| Compound | System | Theory | Remark | Ru 3d5/2 BE (vs. E_F, one-point calibration to experiment) [eV] | ΔBE(Ru 3d5/2) vs. the substrate peak [eV] |
|---|---|---|---|---|---|
| Ru(0001) with one fcc-bound H atom per top-layer Ru atom | surface Ru atom (bonded to 2 H and 9 Ru; level with the adsorbate-free surface's top heavy atom) beside reacted ClF3 (split into ClF2 (on Ru) and F (on Ru)), surface coverage 0.99 nm⁻² | PBEsol ΔSCF on r2SCAN+rVV10 geometries | its lab check passed, but had no case like this; other products may be lower | 279.71 | -0.28 |